r2SCAN+rVV10 gives Hf3Te5Se (R3) (cell parameters taken from Ti3Te5Se) a calculated band gap E_g of 0.00 eV.
DFT (r2SCAN) predicts that BaCa2Sb2 (P-3m1) has a cell volume per atom of 39.2 Å³/atom.